Computed values

According to hybrid DFT (HSE06), GaTaN2 (space group P63/mmc) has a calculated band gap of 0.99 eV.
At the DFT (r2SCAN) level, LaSbSiO6 (space group P312) shows a volumetric mass density of 5.61 g cm⁻³, an energy above the convex hull of competing phases of 35 meV atom⁻¹ and an E_coh of 5.82 eV per atom.